a free-standing (-111) film of 6 cation layers cut from monoclinic (P21/c) ZrO2, bare, doped with 1 Zn for Zr and 1 O vacancy per 44 Å² cell, dopants in the second cation layer
functional: r²SCAN on r²SCAN+rVV10 geometries
remark: not checked against measurements
solution energy, taking up wurtzite ZnO and giving off monoclinic ZrO<sub>2</sub>: 1.617 eV per Zn
change in E<sub>vac</sub>(dopant side) − E<sub>vac</sub>(far side) due to doping: -0.02 eV